Computed values

Formula & Space group & Case & Functional & Remark & Surface energy γ [J/m²] \\
\hline
chalcopyrite MgSiAs2 & I-42d & (102) surface & r²SCAN & - & 0.75 \\
Sr3CrN3 & P6_3/m & (11-22) surface plane, treated as non-magnetic & r²SCAN & - & 0.87 \\
Ba5Pt2O9 & P321 & (21-30) surface & r²SCAN & may be polar & 0.86 \\
Ru2MnAl & Fm-3m & (331) surface & r²SCAN & - & 2.94 \\
wolframite-type magnesium molybdate & - & (11-1) surface plane & r²SCAN & - & 0.75 \\
ZnBe3O4 & I-42m & (110) surface plane & r²SCAN & - & 1.36 \\
Pt2In3 & P-3m1 & (11-20) surface plane & r²SCAN & - & 0.95 \\
Y2ZnSi3 & Fddd & (100) surface plane & r²SCAN & - & 1.10 \\
Fe5B3 & I4/mcm & (110) surface & r²SCAN & - & 2.83 \\
Ca4PdCu3 & Pmm2 & (001) surface & r²SCAN & - & 0.51 \\
MgZnSe2 & P-4m2 & (100) surface plane & r²SCAN+rVV10 & - & 0.58 \\
Zr2NiP & P21/m & (012) surface, no spin & r²SCAN & - & 1.69 \\
Th3TlC2 & P6_3/mmc & (0001) surface plane & r²SCAN & - & 0.95 \\
Ti5Sn3O & P6_3/mcm & (10-12) surface plane & r²SCAN & - & 1.38 \\
Th3Si4 & Immm & (101) surface plane & r²SCAN & - & 1.10 \\
HfNbInC & P-3m1 & (01-11) surface & r²SCAN & - & 2.04 \\
X2-lutetium oxyorthosilicate & - & (110) surface plane & r²SCAN & - & 1.39 \\
Mg2RuO4 & P4_122 & (111) surface plane & r²SCAN & - & 1.78 \\
CuHgTe2 & I-42d & (103) surface plane & r²SCAN & - & 0.28 \\
spinel CuTi2S4 & - & (310) surface plane & GGA-PBEsol & - & 0.71 \\
Mn3Pd5Sn2 & R-3m & (01-18) surface plane & r²SCAN & - & 1.32 \\
Mg4TeSe3 & Pmn2_1 & (210) surface plane & r²SCAN+rVV10 & - & 0.54 \\
HfMnSb2 & P-3m1 & (01-12) surface & GGA-PBEsol & - & 1.08 \\
K2TeI6 (potassium hexaiodotellurate) & P2_1/c & (001) surface plane & r²SCAN+rVV10 & - & 0.22 \\